Simulation summary

A15 Mo3Al (Pm-3n), dilute Mn solute by r²SCAN (remark: it replaces Al) => ΔH_sol at saturation 0.33 eV, ΔV on adding the solute 0.2 Å³ per solute atom, magnetic moment of the solute atom 3.5 μ_B
CuAu-I-type IrMn, W at infinite dilution by r²SCAN (remark: it replaces Mn) => ΔH_sol at saturation 0.25 eV, ΔV on adding the solute 5.5 Å³ per solute atom, magnetic moment of the solute atom 0.1 μ_B
Mg2BaGe2 (I4/mmm, #139), Rh at infinite dilution by r²SCAN (remark: it replaces Ge) => ΔH_sol at saturation 0.54 eV, ΔV on adding the solute -7.4 Å³ per solute atom
Rh3La4 (I-43d, #220), Si at infinite dilution by r²SCAN (remark: it replaces Rh) => ΔH_sol at saturation 0.46 eV, ΔV on adding the solute 6.7 Å³ per solute atom